Calculated properties

r²SCAN gives SrRh2B2 in Fddd, orthorhombic a density of states within about 0.2 eV of the Fermi energy of 0.181 states/eV per atom.